Computed values

optB88-vdW//rev-vdW-DF2 run on CH₃ adsorbed on the (111) face of iridium with an existing adlayer of 1.9 EtCp/nm², surface cell area 1.61 nm² (remark: the same calculation in rev-vdW-DF2 missed its lab check on clean surfaces) finished: E_ads (negative if bound) = -2.13 eV